Simulation summary

tetragonal Cr2Mn3In [No. 123] by optB86b-vdW → enthalpy of formation 0.09 eV/atom